Computed values

Calculations on interstitial Cu at the Σ13 (510)[001] symmetric tilt grain boundary in rock-salt TiN (site of lowest segregation energy, one solute atom per 0.91 nm²) with r²SCAN yield a minimum Cu-N distance from the solute of 1.98 Å, a minimum Cu-Ti distance from the solute of 2.63 Å, a Bader partial charge of the Cu impurity atom of -0.29 e and a Cu solute Voronoi volume of 20.3 Å^3.